First-principles data

1. LaTa7O19 (P-6c2, #188): HSE06 hybrid DFT E_f -3.06 eV per atom
2. Y2SiTe (R-3m): r2SCAN meta-GGA E_f -1.30 eV per atom
3. AuIrTe4 (P2/m, #10): r2SCANh E_f -0.29 eV per atom
4. K2Ca2IrO6 (C2/m): r2SCAN meta-GGA E_f -1.99 eV per atom
5. zinc-blende GaBi: r2SCAN meta-GGA E_f -0.03 eV per atom
6. Dy3OsSi3 (C2/m, #12): r2SCAN meta-GGA E_f -0.88 eV per atom
7. Hf2CdC (P63/mmc): r2SCAN meta-GGA E_f -0.63 eV per atom
8. Ni5Pd3 (P4/mmm, #123): r2SCAN meta-GGA E_f 0.04 eV per atom
9. LiNi4As2 (P42/mnm, #136): r2SCAN meta-GGA E_f -0.37 eV per atom
10. Zr3CBi (Cmcm, #63): r2SCAN+rVV10 E_f -0.74 eV per atom
11. Hg7Zn24GeSe32 (Cm, #8): HSE06 hybrid DFT E_f -0.71 eV per atom
12. tetragonal LaBiOS2: vdW-DF3-opt2 E_f -1.88 eV per atom
13. ZrAu (P4/mmm, #123): r2SCAN meta-GGA E_f -0.52 eV per atom
14. ZrTa3C4 (I4/mmm, #139): DFT-LDA E_f -0.76 eV per atom
15. Y3Cu3Sb4 (I-43d, #220): r2SCAN+rVV10 E_f -0.85 eV per atom
16. Ta2C (Pbcn, #60): r2SCAN meta-GGA E_f -0.64 eV per atom [experiment: Ta2C (P-3m1): formation enthalpy -203 kJ/mol (298 K)]
17. ScSi2 (Cmcm, #63): r2SCAN meta-GGA E_f -0.51 eV per atom
18. OsSb (P63/mmc, #194): r2SCAN meta-GGA E_f 0.31 eV per atom
19. Y2AlSe (Cmcm): r2SCAN meta-GGA E_f -1.30 eV per atom
20. RhNb9Se20 (P-1, #2): r2SCAN+rVV10 E_f -0.91 eV per atom
21. Hf3TiN2 (C2/m, #12): r2SCAN meta-GGA E_f -1.34 eV per atom
22. LaBi3Ni4O12 (P1, #1): r2SCAN+U E_f -1.50 eV per atom
23. ScMg5Ga2 (Immm, #71): r2SCAN+rVV10 E_f -0.14 eV per atom
24. Zr6Co23 (Fm-3m, #225): r2SCAN meta-GGA E_f -0.20 eV per atom